DFT results

FrCs3Br4 [Cmmm], -2.25% biaxial strain in the (010) plane; r2SCAN; cell parameter a: 10.17 Å; b-axis length: 14.79 Å; cell parameter along the c axis: 5.085 Å; mass density: 4.087 g cm⁻³; mean distance to the closest neighbouring atom: 3.587 Å; shortest bond length from Fr to its first coordination sphere: 3.628 Å
Ga2N2NbTi3 [P3m1]; r2SCAN; cell parameter a: 3.010 Å; cell parameter along the c axis: 13.43 Å; mass density: 6.365 g cm⁻³; mean distance to the closest neighbouring atom: 2.261 Å